Computed values

According to WC, a nickel atom occupying a silicon lattice site (Ni_Si) in Si2CN4 (No. 7) (1 out of 8) (remark: doubtful: it includes the strain energy of another functional's geometry) has a substitution energy E_sub of 6.71 eV.
At the WC level, MgPt5As (No. 123) shows a density of states N(E) averaged over approximately E_F ± 0.4 eV of 0.441 states/eV per atom.
At the r2SCAN meta-GGA level, a (100)-oriented surface of Si2C (No. 119) (t_film = 9.7 Å) shows a surface energy per unit area of 1.48 J m⁻².
According to DFT (PBEsol), a cadmium atom occupying a tin lattice site (Cd_Sn) (7-fold site) in Pt3Sn2 (No. 63) (1 out of 12) has a substitution energy E_sub of 1.21 eV.
According to r2SCAN meta-GGA, scandium at a substitutional site (Sc_Sb) in gray antimony (Sb) (doped with 1.85% scandium) has an a-axis length of 4.331 Å, a cell parameter along the c axis of 11.55 Å, a ⟨d_NN⟩ (dopant site, 6-fold coordination) of 3.037 Å and an atomic volume change ΔΩ/Ω_0 of -1.034 %.
According to r2SCAN+SOC, a (101)-oriented surface of CaY2As2 (No. 127) (t_film = 10.5 Å) (remark: doubtful: it includes the strain energy of another functional's geometry) has a surface energy per unit area of 1.28 J m⁻².
At the DFT-LDA level, a (11-20)-oriented surface of RuIrPd (No. 156) (t_film = 6.8 Å) shows an E_vac − E_F of 4.75 eV.
According to rSCAN, a neutral sulfur vacancy (V_S) (6-fold site) in a sheet of Sb2STe2 (40-atom simulation cell) (remark: doubtful: the cells may differ in a second way, such as a distortion that only some of them made, so their differences needn't come from the stated change) has a CBM depth below vacuum of 4.49 eV.
At the r2SCAN meta-GGA level, a (100)-oriented surface of HfCoSi (No. 139) (t_film = 3.7 Å) shows a surface energy per unit area of 2.58 J m⁻².
According to DFT (PBEsol), a neutral Ru vacancy (next to 1 C and 2 N) in Mo2Ru2CN (Pm) (36-atom cell) (remark: doubtful: it relaxed to a cell whose proportions differ from the given one's by over 8%) has a density of states N(E) averaged over approximately E_F ± 0.4 eV of 0.626 states/eV per atom.
According to r2SCAN+SOC, a (001)-oriented surface of TiGaAl (No. 141) (t_film = 12.0 Å) has a density of states N(E) averaged over approximately E_F ± 0.2 eV of 0.442 states/eV per atom.
At the MACE-MPA-0 (machine-learned potential) level, a (100)-oriented surface of V8Au (No. 139) (t_film = 8.9 Å) shows a surface energy per unit area of 2.58 J m⁻².
At the HSE06 hybrid DFT level, a copper atom occupying a gold lattice site (Cu_Au) in WPt6Au (No. 123) (1 out of 4) shows a density of states N(E) averaged over approximately E_F ± 0.4 eV of 0.499 states/eV per atom.
At the r2SCAN meta-GGA level, W substituting for Nb in NbO (Pm-3m) (8.33% W) shows a density of states N(E) averaged over approximately E_F ± 0.4 eV of 0.413 states/eV per atom.
At the HSE06+D3(BJ) level, a sheet of BaBi2F12 (P-1) (1 layer) shows a CBM depth below vacuum of 7.07 eV.
According to r2SCAN meta-GGA, a lead atom occupying a scandium lattice site (Pb_Sc) in delafossite ScCuO2 (No. 166) (1 out of 13) has a net magnetic moment of the simulation cell (spin only) of 1 Bohr magnetons and a maximum local spin moment of 0.141 Bohr magnetons.
According to r2SCAN+D3(BJ), a phosphorus atom occupying an oxygen lattice site (P_O) in alpha-Li2O (1 out of 16) has a net magnetic moment of the simulation cell (spin only) of 1 Bohr magnetons and a maximum local spin moment of 0.395 Bohr magnetons.
At the DFT-LDA level, Hg2Zn3Te5 (No. 119) (remark: doubtful: it includes the strain energy of another functional's geometry) shows a formation enthalpy of -0.19 eV/atom.
At the HSE06 hybrid DFT level, a phosphorus atom occupying an arsenic lattice site (P_As) in HfRhAs (No. 62) (1 out of 8) (remark: doubtful) shows a density of states N(E) averaged over approximately E_F ± 0.4 eV of 0.135 states/eV per atom.
At the HSE06 hybrid DFT level, a (110)-oriented surface of TiTa2Se4 (No. 12) (t_film = 13.1 Å) shows a net spin moment of 0.21 μB/atom.
According to r2SCAN meta-GGA, a (10-11)-oriented surface of MgNi2In4 (No. 166) (t_film = 11.1 Å) has a mean NN distance of 2.608 Å, a slab thickness between the outermost nuclei of 10.15 Å and a shortest interatomic contact of 2.542 Å.
At the DFT (PBEsol) level, an ultrathin sheet of TaWReS6 shows a calculated largest spacing between adjacent energy levels near the Fermi level of 1.362 eV and a calculated ε(lowest unoccupied) − ε(highest occupied) of 1.362 eV.
At the r2SCAN meta-GGA level, La2GaAl5 (No. 38) shows a V/N of 22.3 Å3/atom.
At the r2SCAN+SOC level, a neutral tantalum vacancy (V_Ta) (next to 2 As and 4 P) in Ta2Nb4As3P3 (No. 8) (relative to the pure elements, supercell of 36 atoms) (remark: doubtful: it includes the strain energy of another functional's geometry) shows a formation energy of 3.81 eV.